First-principles data

crystal, space group, system, theory, result
LaPdSiN, P4/nmm, "(100) surface, ending in LaPdSiN over LaPdSiN", DFT (r2SCAN), displacement of surface lanthanum atoms away from the middle of the slab -0.23 angstrom; displacement of surface palladium atoms away from the middle of the slab -0.04 angstrom; displacement of surface silicon atoms away from the middle of the slab 0.12 angstrom; displacement of surface nitrogen atoms away from the middle of the slab -0.38 angstrom
La2GeS(001) surface, No. 141, "outermost layer La2GeS, subsurface La2GeS", r²SCAN+rVV10, displacement of surface lanthanum atoms away from the middle of the slab -0.08 angstrom; displacement of surface germanium atoms away from the middle of the slab -0.03 angstrom; displacement of surface sulfur atoms away from the middle of the slab -0.02 angstrom
Ti3S4, P63/m, "(30-31) surface, ending in S (out of TiS2) over TiS (out of TiS2) and S", DFT (r2SCAN), displacement of surface sulfur atoms away from the middle of the slab -0.01 angstrom
Ti4C3N(0001) surface, No. 166, "outermost layer half a plane of N, subsurface Ti", DFT (r2SCAN), displacement of surface nitrogen atoms away from the middle of the slab -0.27 angstrom
B-type Sc2O3, C2/m, "(20-1) surface, ending in O over O and 2 Sc", DFT (r2SCAN), displacement of surface oxygen atoms away from the middle of the slab -0.09 angstrom
Bi-II(100) surface, -, "outermost layer Bi, subsurface Bi", r²SCAN+rVV10, displacement of surface bismuth atoms away from the middle of the slab -0.19 angstrom
alpha-Ga4GeO8(001) surface, -, "outermost layer O, subsurface Ga", DFT (r2SCAN), displacement of surface oxygen atoms away from the middle of the slab -0.05 angstrom
BiTe2 (bismuth telluride), No. 12, "(010) facet, outermost layer BiTe2, subsurface BiTe2", r²SCAN+rVV10, displacement of surface bismuth atoms away from the middle of the slab -0.35 angstrom
Pr2Co2I (praseodymium cobalt iodide), No. 194, "(0001) facet, outermost layer half a plane of I, subsurface Pr", r²SCAN+rVV10, displacement of surface iodine atoms away from the middle of the slab -0.14 angstrom
ScGe3, Cmcm, "(001) surface, ending in ScGe3 over ScGe3", DFT (r2SCAN), displacement of surface scandium atoms away from the middle of the slab -0.03 angstrom
MoSi2-type Ti2Pd(001) surface, No. 139, "outermost layer half a plane of Pd, subsurface Ti", DFT (r2SCAN), displacement of surface palladium atoms away from the middle of the slab -0.20 angstrom
KSrPO4(101) surface, No. 62, "outermost layer 2 O, subsurface K", DFT (r2SCAN), displacement of surface oxygen atoms away from the middle of the slab -0.12 angstrom
intermetallic Mg5Zn2(100) surface, No. 15, "outermost layer Mg, subsurface MgZn", DFT (r2SCAN), displacement of surface magnesium atoms away from the middle of the slab -0.06 angstrom
Ba3Al2As4, Pnma, "(101) surface, ending in 2 Ba over BaAs", r²SCAN+rVV10, displacement of surface barium atoms away from the middle of the slab -0.41 angstrom
L12 Mg3In, Pm-3m, "(111) surface, ending in Mg3In over Mg3In", DFT (r2SCAN), displacement of surface magnesium atoms away from the middle of the slab 0.02 angstrom; displacement of surface indium atoms away from the middle of the slab 0.01 angstrom
Cs2Bi2MnS5, Pnma, "(100) surface, ending in Cs over Cs and S", r²SCAN+rVV10, displacement of surface cesium atoms away from the middle of the slab -0.49 angstrom